Formula, Symmetry, Method, Small-sphere absorption in water over the 400–700 nm range [μm²/μm³], Small-sphere absorption in water over the 700–1350 nm range [μm²/μm³]
La2ScIr3Ge4, P-4m2, r2SCAN, 18, 7.5
Ba6Sn2NF, Fm-3m, r2SCAN+rVV10, 17, 5.3
YbGa2Al2, I4/mmm, r2SCAN, 11, 5.6
SrRhCu2, Pmmn, r2SCAN, 17, 6.0
Hf2PdZn3, Fmmm, r2SCAN, 17, 6.0
MgNiIn5, P4/mmm, r2SCAN, 8.8, 2.4
ordered ZnIn0.5Ga4.5, P6/mmm, r2SCAN, 4.3, 1.2
RhIrP6, C2/m, r2SCAN, 2.6, 0.27
La2CuAl6Si4, R-3m, r2SCAN, 10, 5.3
Pd4Zn3Al2, C2/m, r2SCAN, 28, 4.1
W7Mo, R-3m, r2SCAN, 10, 5.5
HfPd6Zn5, Cmmm, r2SCAN, 15, 5.6
Ni2Cu3Al, Cmmm, r2SCAN, 17, 4.9
YbNiAl, P-62m, r2SCAN, 19, 5.1
Pd5SbAs, P4/mmm, r2SCAN, 18, 6.3
MgRhSn, F-43m, r2SCAN, 28, 3.7
Mg4Cu2Ga5, P2/m, r2SCAN, 8.9, 1.7
RhZn2Al, I-4m2, r2SCAN, 13, 6.4
ZrNiCu, I4mm, r2SCAN, 8.7, 5.4
V2Co2Pd, P4/mbm, r2SCAN, 6.8, 3.1
FeNiPd6, P4/mmm, r2SCAN, 14, 3.2
Mg2PtAl6, P-3m1, r2SCAN, 9.7, 3.1
HfZr5Al3, P63/mcm, r2SCAN, 12, 5.1
PtCu6Zn, P4/mmm, r2SCAN, 23, 2.7